Computed values

DFT-r2SCAN predicts that Au at the Σ11 (332)[11̄0] STGB in bcc Mo (1 solute atom per 0.93 nm²) (remark: only its sign was checked against measurements) has a Rice-Wang change in the work of separation per solute atom (negative if embrittling) (solute at its most stable site on either fracture surface) of -0.74 eV and a change in the work of separation per area (solute at its most stable site on either fracture surface) of -0.13 J/m².
RPBE predicts that Ta impurity at the Σ7 (321)[1̄11] symmetric tilt grain boundary of face-centered cubic Cu (1 solute atom per 0.96 nm²) (remark: only its sign in r2SCAN was checked against measurements) has a Rice-Wang change in the work of separation per solute atom (negative if embrittling) (solute left where the cleavage finds it) of 1.09 eV.